Formula  Space group  System  Method  Direction-averaged hole mass mh (harmonic mean) [m₀]  Strain energy [meV atom⁻¹]  Mean in-plane stress (negative in compression) [GPa]
Mg2CdHg2Te5  I-4m2  -3% biaxial strain in the (110) plane  LDA  0.136  7.825  -1.276